Calculations on C2Br3N (Cmc2_1) (at p = 3 GPa) with r2SCAN+D4 yield a computed smallest direct gap of 2.868 eV.
Calculations on BaSrSbCl (R3m) with rev-vdW-DF2 yield a bulk modulus of 24 GPa.